Calculated properties

(11-20)-oriented rhombohedral intermetallic TaWMo4Al2 surface (R-3m, No. 166), 11.1 Å thick film
functional: SOGGA
remark: doubtful: it includes the strain energy of another functional's geometry
specific surface energy: 2.7 J m⁻²

(010)-oriented monoclinic intermetallic Rh4NiZn surface (C2/m, No. 12), 7.9 Å thick film
functional: r2SCAN
specific surface energy: 2.6 J m⁻²

(100)-oriented tetragonal nickel gallium antimonide Ni5Ga2Sb surface (I4/mmm, No. 139), 9.3 Å thick film
functional: rMS-RPBEl
remark: doubtful: it includes the strain energy of another functional's geometry
specific surface energy: 1.5 J m⁻²

(001)-oriented tetragonal intermetallic Pd2Ni surface (I4/mmm, No. 139), 5.4 Å thick film
functional: MEAM (force field)
specific surface energy: 1.6 J m⁻²

(11-20)-oriented rhombohedral intermetallic BaIrIn2 surface (R3m, No. 160), 4.7 Å thick film
functional: LDA
remark: doubtful: it includes the strain energy of another functional's geometry
specific surface energy: 0.9 J m⁻²

(110)-oriented chalcopyrite zinc germanium dinitride surface, 9.6 Å thick film
functional: r2SCAN
specific surface energy: 1.9 J m⁻²

Y2HfP3 (I4/mmm), (001) surface, 16.3 Å film
functional: PBEsol
specific surface energy: 0.9 J m⁻²

(001)-oriented orthorhombic intermetallic PdAg2 surface (Pnma, No. 62), 18.1 Å thick film
functional: PBEsol
specific surface energy: 1.3 J m⁻²

(110)-oriented tetragonal intermetallic Sr2MgAu surface (P4/mmm, No. 123), 13.4 Å thick film
functional: r2SCAN
specific surface energy: 0.5 J m⁻²

(100)-oriented orthorhombic nickel tin antimonide Ni2SnSb surface (Pmmn, No. 59), 11.9 Å thick film
functional: LDA
remark: doubtful: it includes the strain energy of another functional's geometry
specific surface energy: 1.4 J m⁻²

(100)-oriented tetragonal Ga5As3Sb2 surface (I-4m2, No. 119), 8.3 Å thick film
functional: r2SCAN
specific surface energy: 0.6 J m⁻²

SrCuMnTe3 (P21/m), (010) surface, 6.2 Å film
functional: r2SCAN
specific surface energy: 0.4 J m⁻²